Calculated properties

| crystal | space group | method | average DOS within approximately ±0.4 eV of the Fermi level [states/eV per atom] |
|---|---|---|---|
| CuAl2-type Ta2Ni | I4/mcm | DFT (PBEsol) | 0.914 |